Computed values

transition-state theory on optB88-vdW//r2SCAN+rVV10 (no better than guessing on published processes) run on bare TiN(100) versus amorphous SiO₂ with 4.1 OH per nm², initial uptake of bis(ethylbenzene)molybdenum after the inhibitor acetic acid (100 Pa; a full layer wherever it stays), under 10 Pa of precursor (remark: r2SCAN+rVV10 missed its lab check on sticking probabilities; first steps on ideal surfaces, not a film's selectivity; one patch of a glass that a learned potential made; the slab has a lower form; this approach missed its lab check on selectivity; uptake on SiO2 is rough; uptake on TiN(100) is rough) finished: log₁₀ of the uptake selectivity ratio, TiN(100) over SiO₂, at 150 °C = -20.3